First-principles data

compound & symmetry & system & method & remark & result \\
\hline
amorphous In-Ga-Zn oxide (In:Ga:Zn = 1:4:1) & - & Ga atom (bonded to 4 O; to 5 O without the defect; 1.72 Å from the defect) at an O vacancy (charge 0; the missing O was bonded to 1 In and 2 Ga; nearest metals Ga at 1.6 Å, Ga at 1.7 Å, In at 2.0 Å, Ga at 3.0 Å and Ga at 3.3 Å) & HSE06 on r2SCAN geometries & such values missed their lab check; a learned potential made the glass & ⁷¹Ga C_Q -8.0 MHz \\
the gas-phase dissociation SF5 → SF4 + F & - & - & B2GP-PLYP-D3(BJ)//ωB97X-D3(BJ) & not checked against measurements & ΔE$_{diss}$(0 K) 1.61 eV \\
gas-phase ion-pair formation e⁻ + cyclohexanone → C6H9O⁺ (SMILES O=C1[CH]CCCC1) (rearranged) + H⁻ + e⁻ & - & - & r2SCAN-D4//ωB97X-D3(BJ) & not checked against measurements & reaction threshold energy from thermochemistry at 0 K 10.32 eV \\
monoclinic HfO$_2$ & - & $\mathrm{Re_{Hf}}$ center, total magnetization (μB): 2 for q = -1, 3 for q = -2 & DD-r2SCAN & one charge is never the lowest (negative U); the spin is unsure & double acceptor level (2-/-) above E$_v$ 5.60 eV; double acceptor level (2-/-) below E$_c$ 0.98 eV \\
TaCl$_3$(a) → TaCl$_2$(a) + Cl(a) on the Si-terminated (10$\bar{1}$2) face of TaSi$_2$ & - & - & rev-vdW-DF2 & this method missed its lab check; the surface itself rearranges; the saddle is mainly another motion than the bond's breaking & forward activation barrier from the adsorbed reactant 0.43 eV \\
cubic InAs & F$\bar{4}$3m, #216 & substitutional Mg on the In site at the (111) intrinsic stacking fault, charge state -1, relative to its bulk site on the lower-energy side of the polar fault & PBEsol on rescaled r2SCAN geometries (VASP) & not checked against measurements; uncertain by about 0.005 eV from the potential step across the fault & E$_{seg}$ (hexagonal stacking, 0.4 Å from the fault midplane toward the cation face) 0.005 eV; relative energy of the site in a hexagonally stacked layer 3.1 Å from the fault centre towards the anion-terminated face -0.006 eV \\
gas-phase dissociative ionization e⁻ + dmp → (CH3)2NCH2CH2⁺ (rearranged) + CH2 + 2 e⁻ & - & parent molecule: 3-dimethylaminopropyl radical & PBE0-D3(BJ)//ωB97X-D3(BJ) & not checked against measurements & reaction threshold energy from thermochemistry at 0 K 8.89 eV \\
monoclinic As$_2$Se$_3$ & C2/m, #12 & $\mathrm{W_{As}}$ center, 4i lattice site, nearest-neighbour shell of 6 Se atoms, mean separation 2.68 Å & r2SCAN+rVV10 & - & QTAIM charge of the W atom with the defect in the +3 charge state 1.54 e; QTAIM charge of the W atom with the defect in the +1 charge state 1.40 e; QTAIM charge of the W atom with the defect in the 0 charge state 1.41 e; QTAIM charge of the W atom with the defect in the -4 charge state 1.18 e \\
ClF3 adsorbed on α-quartz SiO2(0001) with 9.7 geminal silanols per nm² & - & coverage 0.70 per nm², intact & rev-vdW-DF2//r2SCAN+rVV10 & the same calculation in r2SCAN+rVV10 missed its lab check & adsorbate binding energy E$_b$ (more negative = stronger binding) -0.50 eV \\
reaction of the SiGe oxide model cluster Ge(OH)$_3$-OSi(OH)$_3$ with HF and H$_3$O⁺ in water that breaks the Ge–O bond & - & 3 additional explicit water molecules, 1 M preassociated etchant, associative pathway & r2SCAN-D4/SMD//B3LYP-D4 & this method missed its lab check & product-complex free energy at 25 °C, referenced to the free reactants 14.3 kJ/mol \\
stepped Ru(10$\bar{1}$5) with one Ru atom at a depth of 2.3 Å replaced by S & - & - & rev-vdW-DF2 & metastable, as the impurity lies over 1 eV lower away from the site & S height above the topmost atoms of the clean surface -2.03 Å; distance of S from the ideal lattice position 0.70 Å; r(S–nearest Ru) 2.31 Å; Bader charge on S -0.40 e; maximum host-atom displacement 0.17 Å \\
In-Ga-Zn oxide (amorphous, 2:1:1 metal atomic ratio) & - & H atom (neighbours In at 1.95 Å (which has 4 O), In at 2.03 Å (6 O); nearest O at 2.60 and 2.66 Å) at an O vacancy holding one H (charge 0; as H on metal; the missing O was bonded to 3 In and 1 Zn; nearest metals In at 1.8 Å, Zn at 2.1 Å, In at 2.2 Å, In at 2.4 Å and Ga at 3.3 Å) & HSE06 on r2SCAN geometries & not checked against measurements; a learned potential made the glass; it may ionize in a larger cell; this form is never the stable one in HSE06 & ¹H isotropic hyperfine coupling constant 217 MHz; A$_{min}$(¹H) (hyperfine principal value of smallest magnitude) 215 MHz; ¹H A-tensor principal value (middle by absolute value) 216 MHz; largest-magnitude principal value of the ¹H hyperfine tensor 220 MHz \\
Ni(CH$_2$CCH$_2$) surface species on a NiSi$_2$(111) slab with silicon termination & - & - & RPBE//rev-vdW-DF2 & the same calculation in rev-vdW-DF2 missed its lab check & ΔE$_f$ (vs. Ni(s), CH$_4$(g), H$_2$(g)) 3.56 eV \\
MoO$_2$(CH$_3$)Br_ads on molybdenum (110) & - & - & rev-vdW-DF2 & - & shortest Mo_ads–Mo_surf distance 2.48 Å; minimum adsorbate–surface Br–Mo distance 2.81 Å; minimum adsorbate–surface C–Mo distance 2.54 Å; minimum adsorbate–surface H–Mo distance 2.13 Å; minimum adsorbate–surface O–Mo distance 2.09 Å; Mo–Br bond length in the adsorbate 2.65 Å \\
H at an interstitial site in amorphous In-Ga oxide (In:Ga = 2:1 at. ratio) & - & E$_F$ at the CBM, referenced to ½H$_2$ & HSE06 hybrid DFT & a learned potential made the glass; not checked against measurements & formation energy spread (1σ) over sites at charge +1 0.23 eV; standard deviation of the formation energy over sites in charge state -1 (only hydride configurations counted for charge -1) 0.31 eV \\
gas-phase dissociative ionization e⁻ + MoCp2(NH2)2 → MoCp2(NH2)⁺ + NH2 + 2 e⁻ & - & - & PBE0-D3(BJ)//ωB97X-D3(BJ) & not checked against measurements & reaction threshold energy from thermochemistry at 0 K 7.16 eV \\
CCH$_2$CH$_2$CCCH$_2$CHC* dissociation into CH$_2$CCCH$_2$CHC* and CH$_2$C* on Ir(211) & - & - & harmonic transition-state theory on optB88-vdW//rev-vdW-DF2 & the same calculation in rev-vdW-DF2 missed its lab check on barriers & decadic logarithm of the forward rate coefficient in s⁻¹ at 200 °C -2.8; decadic logarithm of the forward rate coefficient in s⁻¹ at 300 °C 0.1; decadic logarithm of the forward rate coefficient in s⁻¹ at 400 °C 2.3; log10(k$_{rev}$/s⁻¹) at 300 °C, per site at unit coverages 0.3 \\
one Sc atom on free-standing monolayer h-BN with a 21.8° tilt boundary of pentagons and heptagons, with B-B bonds & - & - & rev-vdW-DF2 on r2SCAN+rVV10 geometries & not checked against measurements; assumes that the spin changes freely & energy barrier for penetration through the sheet from above, measured from the landing site 2.74 eV; E$_b$(bottom→top) through the sheet, referenced to the landing site 3.32 eV \\
β-Si3N4(0001) with 6.0 OH and 6.0 NH per nm² & - & reaction O-H* + Ru(cymene)(chd) → O-Ru(chd)(cymene·H)* (Ru(cymene)(chd) = (1,3-cyclohexadiene)(p-cymene)ruthenium), 1.50 nm² cell, gas at 10 Pa & transition-state theory on rev-vdW-DF2//r2SCAN+rVV10 & this method missed its lab check on sticking probabilities; a lower path may exist; the product can fall back, so it assumes a further step that takes 1 s; the saddle may be that of another motion; the slab has a lower form; with estimated vibrations & log10 of the net turnover frequency in s⁻¹ at 150 °C, neglecting competing reactions -18.2; log10 of the net turnover frequency in s⁻¹ at 250 °C, neglecting competing reactions -17.9; log10 of the net turnover frequency in s⁻¹ at 350 °C, neglecting competing reactions -17.6; log10 of the net turnover frequency in s⁻¹ at 450 °C, neglecting competing reactions -17.5 \\
clean (110) surface of tungsten & - & tetrakis(tert-butoxo)hafnium adsorbed on a full inhibitor layer of (dimethylamino)trimethylsilane (bound by SiMe3(NMe2) → SiC5H14N* + ½ H2; 2.0 per nm²), less one molecule per cell,, A = 1.48 nm², P = 10 Pa & transition-state theory on rev-vdW-DF2//r2SCAN+rVV10 & not checked against measurements; with estimated vibrations & log10 θ$_{eq}$ of the intact molecule at 250 °C, neglecting reactions -6.9 \\
AlI3 adsorbed on Al/Rh-terminated RhAl(110) precovered with 2.8 Me-amd per nm² & - & 1.77 nm² cell, Me-amd: N,N'-dimethylacetamidinate & optB88-vdW//rev-vdW-DF2 & the same calculation in rev-vdW-DF2 missed its lab check on clean surfaces; it may split as it lands & adsorption energy ΔE$_{ads}$ (exothermic negative) -2.61 eV \\
amorphous In-Ga-Zn oxide (In:Ga:Zn = 2:3:1) & - & Zn atom (bonded to 4 O; 3.14 Å from the defect) at an O vacancy holding two H (charge 0; as two H on metals; the missing O was bonded to 1 In and 2 Ga; nearest metals Ga at 1.8 Å, In at 2.1 Å, Ga at 2.5 Å, Zn at 3.3 Å and Ga at 3.4 Å) & LAK on r2SCAN geometries & such values missed their lab check; a learned potential made the glass & ⁶⁷Zn NMR quadrupolar coupling parameter C_Q 16.4 MHz \\
vacancy-compensated Y-doped ZrO$_2$ (monoclinic, P21/c) with 6.25% Y on cation sites and 1.56% vacancies on O sites & - & epitaxial constraint: polar phase (001), biaxial strain 0%, orientation of lowest energy for this phase, 1 SQS, Zr$_{30}$Y$_2$O$_{63}$ & r2SCAN+rVV10 & - & effective coordination number of Y 6.8; average length of bonds to Y 2.267 Å; effective coordination number of Zr 6.6; average length of bonds to Zr 2.136 Å; effective coordination number of O 3.4; average length of bonds to O 2.142 Å \\
electron attachment to an isolated WO$_2$(OH) molecule with dissociation into neutral WO$_2$ and the OH⁻ anion & - & - & CCSD(T)//ωB97X-D3(BJ) & not checked against measurements & reaction threshold energy from thermochemistry at 0 K 3.44 eV \\
clean (0001) surface of cobalt & - & MoF6 adsorbed, 0.84 nm² periodic slab model & RPBE//r2SCAN+rVV10 & not checked against measurements & non-dissociative adsorption energy (negative if bound) -0.29 eV \\
amorphous form of InGaZnO$_4$ & - & O atom (neighbours Ga at 1.89 Å (which has 4 O), Zn at 2.00 Å (4 O), Zn at 2.12 Å (4 O), Zn at 2.13 Å (4 O); 2.41 Å from the defect) at an O vacancy (charge 0; the missing O was bonded to 1 In and 3 Zn; nearest metals In at 1.5 Å, Zn at 2.0 Å, Zn at 2.1 Å, Zn at 2.2 Å and Ga at 3.9 Å), 1 eV broadening, energies calibrated against the measured ZnO peak & LAK with a full core hole on r2SCAN geometries & such values missed their lab check; a learned potential made the glass & E$_{onset}$ (O K-edge, σ = 0.25 Mb) 532.17 eV; E$_{centroid}$ (O K-edge XAS, 528–548 eV) 538.33 eV; 1st peak energy in O K-XANES (of 2 peaks) 534.7 eV; E$_{peak}$ (O K-edge XAS, 2nd of 2 peaks) 545.0 eV \\
Y3Ge5 & Fdd2 & r2SCAN structure, axes a < c < b & HSE06 hybrid DFT & - & ballistic-limit conductance per cross-sectional area, current crossing the (111) plane 0.233 ×10¹⁵ S/m² \\
gadolinium- and germanium-doped Pca2_1 ZrO$_2$ with the two dopants on 12.5% and 6.25% of the cation sites respectively and 3.12% of the O sites vacant for charge compensation & - & at zero stress, single quasirandom Zr$_{26}$Gd$_4$Ge$_2$O$_{62}$ supercell without domain walls, tensor axes: 1 long axis, 3 along P (P = 0 in fluorite) & DFT-LDA & not checked against measurements; the polar phase is strongly distorted & elastic constant C$_{44}$ 61 GPa; elastic constant C$_{55}$ 60 GPa; elastic constant C$_{66}$ 80 GPa \\
wurtzite AlN & - & $\mathrm{N_{i}}$ center, charge 0, spin 1/2, about Cs symmetry, nucleus: N with 1 N at 1.36 Å and 2 Al at 1.83 to 1.84 Å, part of the defect and with the most spin & HSE06 hybrid DFT & - & ¹⁴N isotropic hyperfine coupling constant 20.0 MHz; nitrogen-14 anisotropic hyperfine parameter (A∥ − a)/2 31.9 MHz; quadrupolar coupling constant C$_Q$ for nitrogen-14 -5.11 MHz; quadrupolar asymmetry parameter η$_Q$ 0.05; integrated spin magnetization in the atom's Voronoi volume 0.618 electrons; atomic s spin population ρ$_s$ (PAW sphere) 0.015 electrons \\
In-Ga-Zn oxide (amorphous, 1:1:2 metal atomic ratio) & - & Zn atom (bonded to 4 O; 3.31 Å from the defect) at an O vacancy holding one H (charge -1; as H on metal; the missing O was bonded to 1 In, 1 Ga and 2 Zn; nearest metals In at 1.7 Å, In at 2.1 Å, Zn at 2.2 Å, Ga at 2.7 Å and Zn at 3.2 Å) & r2SCAN meta-GGA & such values missed their lab check; a learned potential made the glass; metals trap two of the electrons, and in HSE06 such forms are almost never as stable as charge +1; includes a lasting rearrangement of the glass & ⁶⁷Zn NMR quadrupolar coupling parameter C_Q 17.6 MHz; η$_Q$ 0.51 \\
gas-phase dissociation nPrSH⁺ → C2H5⁺ + CH2SH & - & parent molecule: 1-propanethiol & ωB97M-V//ωB97X-D3(BJ) & not checked against measurements & dissociation energy D_0 2.40 eV \\
Ti(CH$_3$CH(CH$_2$)CH$_3$)F$_3$ on the Al termination of Al$_3$Ti(110) & - & - & r2SCAN+rVV10//rev-vdW-DF2 & the same calculation in rev-vdW-DF2 missed its lab check & formation energy taking Ti(s), CH$_4$(g), HF(g) and H$_2$(g) as the reference states -4.21 eV \\